Computed values

According to HSE06, a substitutional Ta impurity at the In site (Ta_In) in InAlP₂ (P4̄m2) (remark: spin-orbit coupling matters here, and is left out; less sure for a partly filled d or f shell; a charge may not be stable) has a trap level Et − Ev (0/-1) of 2.27 eV and a trap depth Ec − Et (0/-1) of 0.00 eV.
At the r²SCAN level, P migration along the coincidence-lattice interface of Rh(111) with Si-terminated 3C-SiC(111) (4:3 supercell match, relative rotation 30°, with the strain (0.7% and 0.7%) applied to SiC) (remark: this method missed its lab check; an idealized interface) shows a ΔE for moving the solute from its most stable bulk Rh site to the segregation site (negative = downhill) of -0.68 eV.
According to HSE06, Hf on Al's site in θ-Al2O3 (C2/m) (on the Al site with 6 O neighbours at a mean 1.93 Å, net spin 1 μB at charge 0 and 0 μB at charge -1) (remark: such energies were too low in their lab check) has a vertical photoionisation energy for electron release from charge state -1 of 2.48 eV and an Eem^vert (h⁺ capture, initial q = -1) of 4.09 eV.
At the PBEsol + non-self-consistent spin-orbit coupling on rescaled r²SCAN geometries level, an isolated 1.88 nm thick (101) slab of Os₂Al₃ (I4/mmm) (31 atomic planes, both surfaces truncated at the Al plane 0.59 Å above the next Al plane, current in the [010] direction at 300 K) (remark: not checked against measurements; functionals differ widely on its moments; run without spin, though it may be magnetic) shows a width-normalized ballistic conductance of 11.8 G₀/nm, a specific ballistic conductance Gb/A of 0.485 ×10¹⁵ S/m², a specific ballistic conductance (G/A) divided by its bulk value of 0.858 and a relative conductivity σ/σ_bulk (constant-τ approximation, same τ for both) of 0.653.
At the PBEsol on HSE06 geometries level, the La–H complex (La_Zr–Hᵢ) in HfZrO₄ (Pc) (polar orthorhombic phase, Hf and Zr in alternate (001) planes, charge +1, spin 1/2, about C1 symmetry, nucleus: O with 1 O at 2.07 Å, 2 Hf at 2.19 to 2.34 Å and 2 Zr at 2.22 to 2.26 Å, 2.07 Å from the atom with the most spin) (remark: a lower, rearranged state exists) shows a ¹⁷O A_iso of -50.2 MHz, an anisotropic part b of the ¹⁷O hyperfine interaction (A∥ = a_iso + 2b) of -57.2 MHz, a ¹⁷O quadrupolar coupling constant CQ of -5.37 MHz and a Voronoi spin population of the atom of 0.362 electrons.
At the harmonic transition-state theory on optB88-vdW//rev-vdW-DF2 level, the surface reaction Si₂Cl₆(ads) → SiCl₂SiCl₃(ads) + Cl(ads) on Co/Si-terminated CoSi(100) initially covered with CH₂CHCH₂ at 2.6 per nm² (A = 1.17 nm²) (remark: the same calculation in rev-vdW-DF2 missed its lab check on clean surfaces' barriers; may be too fast, as any rise to the separated fragments isn't counted) shows a log₁₀ of the reaction probability per gas-surface collision at 300 °C, without blocking by the layer of 0.0.
At the r²SCAN+rVV10 level, the band of the bend of OH bonded to two Hf (the highest in wavenumber of 4 such; one mode per cell) at the reacting site after the step O-H* + MoO2Cl2 → O-MoO2Cl* + HCl on a-HfO₂ (6.7 OH/nm²) (simulation cell of 1.2 nm²) (remark: not checked against measurements; one small patch, and a learned potential made the glass; the product may have lower forms) shows an IR intensity per cell from the dynamic dipole normal to the surface of 14 km/mol.
According to PBE0-D3(BJ)/SMD//B3LYP-D4, the aqueous cleavage of the Si-H bond of Si-H at a corner of a ten-atom cage cut from silicon and capped with H, as on a (111) face (a cluster model of silicon) by water (helped by H3PO4) (with 3 extra explicit water molecules and 1 M etchant, via an associative route) (remark: this method missed its lab check) has a Δ‡G at 25 °C (greatest increase from the reactants or any preceding local minimum) of 142.1 kJ/mol and a log10 of the Eyring rate constant per bond (s⁻¹) at 25 °C and 1 M etchant of -12.1.